DFT results

[HSE] monoclinic LuBiTa₂O₈ [P2]: calculated Eg = 4.40 eV
[r²SCAN+U] tetragonal LiNi₂FeO₄ [I4̄m2]: largest atomic magnetic moment = 3.91 Bohr magnetons, spontaneous magnetization = 0.00 T, lowest energy among non-FM spin configurations, referenced to FM = -131 meV per magnetic atom